Simulation summary

| Crystal | Symmetry | System | Method | Remark | Result | measured |
|---|---|---|---|---|---|---|
| ordered In0.8Ga0.2P | I-4 | uniaxial strain ∥ [100]: -3% | r2SCAN+D3(BJ)-ATM | - | energy relative to the unstrained cell 5.139 meV/atom; uniaxial stress, positive in tension -2.188 GPa | - |
| BaLaNb2O6 | P4/mmm | - | PBEsol | without LO-TO splitting | top optical phonon 675 cm⁻¹ | - |
| 15R-SiC | - | - | HSE06 | - | lattice constant a 3.073 Å; lattice constant c 37.70 Å; density 3.238 g/cm³; mean distance to the nearest neighbour 1.882 Å; shortest distance from C to its first shell of neighbours 1.880 Å; longest distance from C to its first shell of neighbours 1.891 Å | a = 3.08, c = 37.82 Å (15R), density = 3.21 g/cm³ (15R) |
| MgGeN2 | R3m | uniaxial strain ∥ [0001]: +1% | r2SCAN50 | - | volume 11.5 Å³ per atom | - |
| ScRhAu2 | I4/mmm | - | LDA | - | energy of formation -0.68 eV per atom | - |
| ordered Ga0.25Al0.75As0.75Sb0.25 | P3m1 | - | HSE06 | - | lowest optical phonon at the zone centre (negative if imaginary) 47.51 cm⁻¹ | - |
| Ag5Al | P4/mmm | at 3 GPa | r2SCAN+SOC | - | volume 16.5 Å³ per atom | - |
| CoNiCuGa2 | P3m1 | - | r2SCAN | - | energy of formation -0.09 eV per atom | - |
| ordered Cd0.2Zn0.8S0.4Te0.6 | R3m | - | r2SCAN | - | energy of formation -0.66 eV per atom | - |
| Zn3IrAu2 | P4/mmm | - | r2SCAN | - | calculated band gap 0.00 eV | - |
| CsRbKSb | F-43m | - | PET-OMat-S+D3(BJ) (machine-learned potential) | - | longitudinal speed of sound in a polycrystal 2.566 km/s; transverse speed of sound in a polycrystal 1.474 km/s; elastic Debye temperature 141.0 K | - |
| Li2ScBiTe4 | P2/m | - | PBEsol | doubtful | mean electronic relative permittivity 13.45; long-wavelength refractive index (mean over directions) 3.667 | - |
| gray tin (Sn) | - | ε_biax = -2.4% in the (001) plane | r2SCAN | - | density 5.716 g/cm³; mean distance to the nearest neighbour 2.820 Å; shortest distance from Sn to its first shell of neighbours 2.820 Å; longest distance from Sn to its first shell of neighbours 2.820 Å; strain normal to the (001) plane 2.214 % | unstrained Sn (grey (diamond structure), Fd-3m): density = 5.7 g/cm³ |
| TiCuGe | P-62m | on the lattice of TiPdGe | r2SCAN | - | calculated band gap 0.00 eV | - |
| MgIn2Ru3Ir3Sn3 | Imm2 | - | HSE06 | - | energy of formation -0.32 eV per atom | - |
| RbAg2H2F | I4/mmm | constrained to the RbK2H2F lattice | TM | - | calculated band gap 1.61 eV | - |
| Ti4IrZn3 | P4/mmm | - | HSE06 | - | lowest optical phonon at the zone centre (negative if imaginary) 52.12 cm⁻¹ | - |
| Hf3Pt2SSe9 | P3m1 | constrained to the Hf3Zr2SSe9 lattice | rVV10 | without LO-TO splitting | top optical phonon 282 cm⁻¹ | - |
| RuPdNi2 | P4/mmm | - | PBEsol | - | elastic constant C13 216.5 GPa; elastic constant C33 303.6 GPa; elastic constant C44 153.1 GPa; Poisson's ratio (Hill average) 0.322; longitudinal speed of sound in a polycrystal 5.899 km/s; transverse speed of sound in a polycrystal 3.020 km/s | - |
| Hf5TiMo2Ga4 | Cm | - | r2SCAN | - | mean distance from Ti to its 14 nearest neighbours 3.043 Å; mean distance from Hf to its 14 nearest neighbours 3.041 Å | - |
| Sn5Ge4Pb3 | Cm | - | PBEsol | - | bulk modulus 42 GPa | - |
| Ta5Au | P2/m | - | r2SCAN | - | volume 17.8 Å³ per atom | - |
| ordered ZnSe0.75Te0.25 | Cm | - | MACE-MPA-0 (machine-learned potential) | - | energy of formation -0.65 eV per atom | - |
| HfZrTa2Si2 | Fmm2 | - | vdW-DF3-opt2 | - | density of states within about 0.2 eV of the Fermi level 0.546 states/eV per atom | - |
| BaCd2Sb | P4mm | constrained to the BaIn2Sb lattice | r2SCAN | - | mean distance to the nearest neighbour 3.176 Å; mean distance from the Cd site to its 6 nearest neighbours 3.189 Å | - |
| ordered Rb0.5K2.5P | P3m1 | ε_biax = +1.5% in the (0001) plane | HSE06 | - | lattice constant a 5.801 Å; lattice constant c 10.17 Å; density 1.921 g/cm³; mean distance to the nearest neighbour 3.334 Å; shortest distance from K to its first shell of neighbours 3.277 Å; longest distance from K to its first shell of neighbours 3.795 Å | - |
| BaWSe4 | I41/amd | ε_biax = -2% in the (001) plane | PET-OMat-S+D3(BJ) (machine-learned potential) | - | volume 34.3 Å³ per atom | - |
| GaAlB2P4 | Amm2 | on the lattice of GaAlB2As4 | r2SCAN | - | mean distance to the nearest neighbour 2.218 Å; mean distance from the P site to its 4 nearest neighbours 2.279 Å | - |
| Ca4NPTe | Cmcm | - | r2SCAN+D4 | - | mean electronic relative permittivity 6.809; long-wavelength refractive index (mean over directions) 2.610 | - |
| CsCl-type RuSi | Pm-3m | sheared by +1.12% between the [110] and [001] axes | AM05 | - | density of states within about 0.2 eV of the Fermi level 0.110 states/eV per atom; energy relative to the unstrained cell 0.443 meV/atom; shear stress 1.072 GPa | - |
| Rb2ZnGeS4 | I-42m | - | rSCAN | - | hole mass (harmonic mean over directions) 0.857 m_e | - |
| MgSr2Al7 | P-4m2 | constrained to the MgLa2Al7 lattice | r2SCAN+D3(BJ)-ATM | doubtful | density of states within about 0.2 eV of the Fermi level 0.223 states/eV per atom | - |